Calculated properties

Compound	Case	Functional	Remark	Result
amorphous In-Zn mixed oxide with a molar In-to-Zn ratio of 1:5	In atom (bonded to 5 O; 2.84 Å from the defect) at an O vacancy holding one H (charge +1; as H on metal; the missing O was bonded to 2 In and 2 Zn; nearest metals Zn at 2.0 Å, In at 2.2 Å, Zn at 2.3 Å, In at 2.4 Å and In at 2.8 Å)	HSE06 on r2SCAN geometries	such values missed their lab check, which had only other elements; a learned potential made the glass	¹¹⁵In NQCC (C_Q) 315 MHz
amorphous InGaZnO_x (In/Ga/Zn molar ratio 1/2/1)	In atom (bonded to 5 O; 2.85 Å from the defect) at an O vacancy (charge 0; the missing O was bonded to 1 In and 2 Ga; nearest metals Ga at 1.6 Å, Ga at 1.6 Å, In at 2.9 Å, Ga at 3.1 Å and Zn at 3.1 Å)	HSE06 on r2SCAN geometries	such values missed their lab check, which had only other elements; a learned potential made the glass	¹¹⁵In NQCC (C_Q) 378 MHz
amorphous InGaZnO_x (In/Ga/Zn molar ratio 3/2/1)	In atom (bonded to 6 O and 1 H; to 6 O without the defect; 2.32 Å from the defect) at interstitial H (charge -1; as H on metal; nearest metals Ga at 1.5 Å, In at 2.3 Å, Ga at 3.4 Å, Ga at 3.7 Å and Zn at 3.8 Å)	r2SCAN	such values missed their lab check, which had only other elements; a learned potential made the glass; usually not the lowest form at this charge; includes a lasting rearrangement of the glass; the sign means little, as η is near 1	¹¹⁵In NQCC (C_Q) -151 MHz; EFG asymmetry parameter η 0.93
In₂O₃ with an amorphous structure	In atom (bonded to 6 O; 2.68 Å from the defect) at interstitial H (charge +1; as a hydroxyl; nearest metals In at 2.6 Å, In at 2.6 Å, In at 2.6 Å, In at 2.7 Å and In at 2.8 Å)	HSE06 on r2SCAN geometries	such values missed their lab check, which had only other elements; a learned potential made the glass	¹¹⁵In NQCC (C_Q) -268 MHz
amorphous InGaZnO_x (In/Ga/Zn molar ratio 2/1/1)	In atom (with a share of the trapped electrons; neighbours O at 2.17, 2.20, 2.22, 2.24 and 2.32 Å; nearest metal In at 2.78 Å; 3.2 Å from the defect) at interstitial H (charge -1; as a hydroxyl; nearest metals In at 2.4 Å, Ga at 2.5 Å, In at 2.8 Å, In at 2.8 Å and In at 3.2 Å)	HSE06 on r2SCAN geometries	such values missed their lab check, which had only other elements; a learned potential made the glass; it may ionize in a larger cell; metals trap two of the electrons, and in HSE06 such forms are almost never as stable as charge +1; includes a lasting rearrangement of the glass; the sign means little, as η is near 1	¹¹⁵In NQCC (C_Q) 190 MHz; EFG asymmetry parameter η 0.91
amorphous In-Zn mixed oxide with a molar In-to-Zn ratio of 2:1	In atom (bonded to 4 O and 1 H; to 5 O without the defect; 2.15 Å from the defect) at an O vacancy holding one H (charge +1; as H on metal; the missing O was bonded to 4 In and 1 Zn; nearest metals Zn at 2.1 Å, In at 2.3 Å, In at 2.3 Å, In at 2.5 Å and In at 2.7 Å)	HSE06 on r2SCAN geometries	such values missed their lab check, which had only other elements; a learned potential made the glass	¹¹⁵In NQCC (C_Q) -267 MHz
amorphous In-Ga mixed oxide with a molar In-to-Ga ratio of 3:1	In atom (bonded to 5 O and 1 H; to 5 O without the defect; 2.18 Å from the defect) at an O vacancy with one H 2.3 Å away (charge -1; as H on metal; the missing O was bonded to 3 In; the metals nearest to the vacant site are In at 1.3 Å, In at 2.0 Å, In at 2.5 Å, In at 3.7 Å and In at 3.8 Å)	LAK on r2SCAN geometries	such values missed their lab check, which had only other elements; a learned potential made the glass; the structure isn't a minimum in HSE06; it may ionize in a larger cell; metals trap two of the electrons, and in HSE06 such forms are almost never as stable as charge +1	¹¹⁵In NQCC (C_Q) 161 MHz
amorphous In-Zn oxide (In:Zn = 1:1)	In atom (bonded to 5 O at 2.10 to 2.22 Å) (the lower in coupling of 2 such), defect-free, quenched sample 7	r2SCAN	such values missed their lab check, which had only other elements; a learned potential made the glass; the sign means little, as η is near 1	¹¹⁵In NQCC (C_Q) 183 MHz; EFG asymmetry parameter η 0.90
amorphous In-Zn mixed oxide with a molar In-to-Zn ratio of 1:3	In atom (bonded to 4 O at 2.02 to 2.13 Å), defect-free quenched configuration #6	HSE06 on r2SCAN geometries	such values missed their lab check, which had only other elements; a learned potential made the glass	¹¹⁵In NQCC (C_Q) 303 MHz
amorphous In-Ga oxide (In:Ga = 1:1)	In atom (bonded to 6 O at 2.11 to 2.28 Å), defect-free, quenched sample 7	r2SCAN	such values missed their lab check, which had only other elements; a learned potential made the glass	¹¹⁵In NQCC (C_Q) 112 MHz; EFG asymmetry parameter η 0.35
amorphous InGaZnO_x (In/Ga/Zn molar ratio 2/1/2)	In atom (neighbours O at 2.05, 2.17, 2.17 and 2.28 Å; H at 1.77 Å; nearest metal Zn at 2.99 Å; 1.77 Å from the defect) at an O vacancy with one H 2.2 Å away (charge -1; as H on metal; the missing O was bonded to 3 In and 1 Ga; the metals nearest to the vacant site are Ga at 1.6 Å, In at 2.2 Å, In at 2.5 Å, In at 2.5 Å and Ga at 3.4 Å)	r2SCAN	such values missed their lab check, which had only other elements; a learned potential made the glass; it may ionize in a larger cell; metals trap two of the electrons, and in HSE06 such forms are almost never as stable as charge +1; the sign means little, as η is near 1	¹¹⁵In NQCC (C_Q) -195 MHz; EFG asymmetry parameter η 0.97
amorphous In-Zn mixed oxide with a molar In-to-Zn ratio of 5:1	In atom (neighbours O at 2.15, 2.17, 2.19, 2.26 and 2.42 Å; H at 1.86 Å; nearest metal In at 3.28 Å; 1.86 Å from the defect) at interstitial H (charge -1; as H on metal; nearest metals In at 1.9 Å, In at 2.0 Å, Zn at 2.7 Å, In at 2.9 Å and In at 3.5 Å)	LAK on r2SCAN geometries	such values missed their lab check, which had only other elements; a learned potential made the glass; usually not the lowest form at this charge; includes a lasting rearrangement of the glass	¹¹⁵In NQCC (C_Q) 235 MHz; EFG asymmetry parameter η 0.54
amorphous In-Ga oxide (In:Ga = 1:2)	In atom (bonded to 5 O; to 6 O without the defect; 3.23 Å from the defect) at an O vacancy holding two H (charge 0; as two H on metals; the missing O was bonded to 2 Ga; nearest metals Ga at 1.7 Å, Ga at 1.9 Å, Ga at 2.6 Å, In at 3.4 Å and In at 3.5 Å)	r2SCAN	such values missed their lab check, which had only other elements; a learned potential made the glass; includes a lasting rearrangement of the glass	¹¹⁵In NQCC (C_Q) 279 MHz; EFG asymmetry parameter η 0.30
amorphous InGaZnO_x (In/Ga/Zn molar ratio 5/1/6)	In atom (bonded to 7 O; 3.86 Å from the defect) at interstitial H (charge +1; as a hydroxyl; nearest metals Zn at 2.2 Å, In at 2.5 Å, Zn at 2.5 Å, In at 2.5 Å and In at 2.6 Å)	r2SCAN	such values missed their lab check, which had only other elements; a learned potential made the glass	¹¹⁵In NQCC (C_Q) 133 MHz; EFG asymmetry parameter η 0.78
amorphous In-Ga mixed oxide with a molar In-to-Ga ratio of 2:1	In atom (bonded to 5 O; 3.21 Å from the defect) at interstitial H (charge -1; as H on metal; nearest metals Ga at 1.7 Å, In at 1.9 Å, In at 2.9 Å, In at 3.2 Å and Ga at 3.6 Å)	r2SCAN	such values missed their lab check, which had only other elements; a learned potential made the glass; usually not the lowest form at this charge	¹¹⁵In NQCC (C_Q) 266 MHz; EFG asymmetry parameter η 0.57
amorphous InGaZnO_x (In/Ga/Zn molar ratio 2/3/1)	In atom (bonded to 5 O; 2.68 Å from the defect) at interstitial H (charge -1; as a hydroxyl; nearest metals In at 2.6 Å, In at 2.7 Å, In at 2.7 Å, In at 2.8 Å and In at 2.9 Å)	LAK on r2SCAN geometries	such values missed their lab check, which had only other elements; a learned potential made the glass; it may ionize in a larger cell; metals trap two of the electrons, and in HSE06 such forms are almost never as stable as charge +1; includes a lasting rearrangement of the glass	¹¹⁵In NQCC (C_Q) -174 MHz